Relaxed structures from a DFT study of the recoil ejection of TiH from the surface of initially bare TiN(100), then modified (added H: 2.8 per nm²)

They can include metastable forms, forms that only their symmetry keeps from distorting, and reference structures, such as a clean host or a free molecule. Many lattices were held, and may come from another functional. Learned potentials proposed many of the starting structures, and made any amorphous part.

A slab (2 H, 32 N and 32 Ti atoms), relaxed in r2SCAN with the first 32 atoms held:
66
Lattice="8.4487 0 0 0 8.4487 0 0 0 22.2" pbc="T T F"
N 0 0 2
Ti 2.112 0 2
N 4.224 0 2
Ti 6.337 0 2
Ti 0 2.112 2
N 2.112 2.112 2
Ti 4.224 2.112 2
N 6.337 2.112 2
N 0 4.224 2
Ti 2.112 4.224 2
N 4.224 4.224 2
Ti 6.337 4.224 2
Ti 0 6.337 2
N 2.112 6.337 2
Ti 4.224 6.337 2
N 6.337 6.337 2
Ti 0 0 4.112
N 2.112 0 4.112
Ti 4.224 0 4.112
N 6.337 0 4.112
N 0 2.112 4.112
Ti 2.112 2.112 4.112
N 4.224 2.112 4.112
Ti 6.337 2.112 4.112
Ti 0 4.224 4.112
N 2.112 4.224 4.112
Ti 4.224 4.224 4.112
N 6.337 4.224 4.112
N 0 6.337 4.112
Ti 2.112 6.337 4.112
N 4.224 6.337 4.112
Ti 6.337 6.337 4.112
N 0 0 6.279
Ti 2.143 0 6.3
N 4.224 0 6.261
Ti 6.306 0 6.3
Ti 0 2.143 6.3
N 2.112 2.112 6.272
Ti 4.224 2.081 6.3
N 6.337 2.112 6.272
N 0 4.224 6.261
Ti 2.081 4.224 6.3
N 4.224 4.224 6.279
Ti 6.367 4.224 6.3
Ti 0 6.305 6.3
N 2.112 6.336 6.272
N 6.337 6.336 6.272
Ti 4.224 6.367 6.3
Ti 0 0 8.295
Ti 2.112 2.112 8.327
Ti 6.336 2.112 8.327
Ti 4.224 4.224 8.295
Ti 2.112 6.336 8.327
Ti 6.337 6.336 8.327
N 2.099 0 8.435
N 6.349 0 8.435
N 0 2.099 8.435
N 4.224 2.125 8.435
N 2.125 4.224 8.435
N 6.324 4.224 8.435
N 0 6.349 8.435
N 4.224 6.324 8.435
Ti 4.224 0 8.546
Ti 0 4.224 8.546
H 4.226 0 10.291
H 0.002 4.224 10.291
